Computed values

DFT-PBEsol gives hafnium zirconium nitride (HfZrN$_{2}$) [P$\bar{6}$m2] (remark: doubtful) a mean Fermi velocity ⟨v$_{F}$⟩ of 5.837 10⁵ m/s.
r2SCAN+D3(BJ) predicts that the Ag-Sn compound AgSn [Pm$\bar{3}$m] (remark: doubtful) has a mean Fermi velocity ⟨v$_{F}$⟩ of 12.82 10⁵ m/s.